hybrid DFT (HSE06) gives a near-interface Si dangling bond with two Si and one O back-bonds at SiO2 on Si-strained Si0.75Ge0.25(001) (0.7 Å into the Si0.75Ge0.25 from interface 2, total charge +1, reaction: Si-H → H in one of that atom's back bonds) (remark: one path at one site in one model; this method missed its lab check) a transition-state energy relative to the neutral passivated site and a hole at the Si0.75Ge0.25 valence-band maximum of 1.96 eV.